Computed values

the gas-phase ion-pair formation e⁻ + Ru(EtCp)(dmpd) → Ru(dmpd)⁺ + EtCp⁻ + e⁻ (dmpd: 2,4-dimethylpentadienyl) was studied in r2SCAN-D4//ωB97X-D3(BJ) (remark: not checked against measurements), where its thermochemical onset at 0 K equals 9.17 eV.
Within PBEsol, the band of the antisymmetric deformation of CH3 bonded to Al and Si (mixed with the antisymmetric deformation of CH3 bonded to Si; 2 modes per cell) at the reacting site after the step SiMe3(NMe2) → SiMe3* + NMe2* on bare AlN(10-10) (0.9 nm² supercell) (remark: the product may have lower forms) is found to have a harmonic band position averaged over modes with intensities as weights of 1404 cm^-1.